compound & symmetry & case & functional & remark & result \\
\hline
theta-aluminum oxide & - & aluminum vacancy (VAl), most stable geometry for each charge state & r2SCAN meta-GGA & the supercell may bias an open shell's anisotropy; not checked against measurements & change in formation energy per unit tensile biaxial strain in the (001) plane for charge state -1 with the Fermi level at the valence band maximum 172 meV/%; strain coefficient of the formation energy for uniaxial stress along [100], tension positive, charge state q = -1, EF = VBM 9 meV/% \\
baddeleyite-type hafnia & - & osmium atom occupying a hafnium lattice site (OsHf), most stable geometry for each charge state & DD-r2SCAN & the supercell may bias an open shell's anisotropy; not checked against measurements & strain derivative of the formation energy in charge state 0 under tensile biaxial strain in the (001) plane 92 meV/%; ∂E_form/∂ε for [100] uniaxial loading with free lateral relaxation, tensile strain positive, charge 0 3 meV/% \\
β-silicon nitride & - & platinum atom occupying a silicon lattice site (PtSi), most stable geometry for each charge state & HSE06 hybrid DFT & the supercell may bias an open shell's anisotropy; not checked against measurements & change in formation energy per unit tensile biaxial strain in the (001) plane for charge state +1 with the Fermi level at the valence band maximum -142 meV/%; strain derivative of the defect formation energy for uniaxial stress along [100] (tensile strain positive), charge state +1, EF at the VBM, minimum over defect orientations -167 meV/%; upper limit over orientations of the formation energy vs. tensile strain slope, uniaxial stress along [100], charge +1, Fermi energy at the valence band edge 41 meV/% \\
β-Ga2O3 & C2/m & N on O's site next to a vacancy of Ga, in its lowest form at each charge & HSE06 hybrid DFT & not checked against measurements & change in formation energy per unit tensile biaxial strain in the (001) plane for charge state +4 with the Fermi level at the valence band maximum -39 meV/%; strain coefficient of the formation energy for uniaxial stress along [100], tension positive, charge state q = +4, EF = VBM -36 meV/% \\
α-quartz silica & - & chromium atom occupying a silicon lattice site (CrSi), most stable geometry for each charge state & HSE06 hybrid DFT & the supercell may bias an open shell's anisotropy; not checked against measurements & change in formation energy per unit tensile biaxial strain in the (001) plane for charge state +1 with the Fermi level at the valence band maximum 2 meV/%; strain derivative of the defect formation energy for uniaxial stress along [100] (tensile strain positive), charge state +1, EF at the VBM, minimum over defect orientations -2 meV/%; upper limit over orientations of the formation energy vs. tensile strain slope, uniaxial stress along [100], charge +1, Fermi energy at the valence band edge 7 meV/% \\